Q: What does r2SCAN meta-GGA give for the N₂PtSr₂(211) surface [I4/mmm]?
A: The surface energy is 0.8 J/m².

Q: What does r2SCAN meta-GGA give for the BaGeNa₂O₄(221) surface [P2₁3] (remark: perhaps lowered by a distortion)?
A: The surface energy is 0.4 J/m².

Q: What does r2SCAN+rVV10 give for the Al₂BiS₄(210) surface [P4/nnc]?
A: The surface energy is 0.5 J/m².

Task: estimate the r2SCAN meta-GGA result for the (012) surface of CaMnO3 [Pnma].
Answer: surface energy 1.6 J/m²

Task: estimate the r2SCAN meta-GGA result for the (010) surface of Ag8Zn4MnSc3F28 [Pm].
Answer: surface energy 0.5 J/m²

Q: What does r2SCAN meta-GGA give for the AsGeMo(203̄) surface [C2/m]?
A: The surface energy is 1.4 J/m².

Task: estimate the r2SCAN meta-GGA result for the L21 AlPd₂Sc(111) surface.
Answer: surface energy 1.6 J/m²

Task: estimate the r2SCAN+D4 result for the (100) surface of LiYI4 [P2/m].
Answer: surface energy 0.2 J/m²